First-principles data

| formula | system | functional | remark | calculated mean energy of the Sb s level in the gap (above the valence band edge) [eV] | calculated bottom of the Sb s level in the gap (above the valence band edge) [eV] | calculated top of the Sb s level in the gap (above the valence band edge) [eV] | filling of the Sb s level in the gap [%] | share on Sb of the Sb s level in the gap [%] |
|---|---|---|---|---|---|---|---|---|
| InGaZnO₄ (space group R3m) doped with 3.1×10²¹ cm⁻³ Sb on 25% of the Zn sites | crystalline, Ga and Zn in distinct layers, ordered neutral dopants, lattice constants fixed at pristine r2SCAN values, dopant site symmetry m, SOC neglected | TASK on r2SCAN geometries | not checked against measurements; its carriers are neither clearly free nor bound; the valence band edge is ill-defined | 1.31 | 0.650 | 1.58 | 100 | 31 |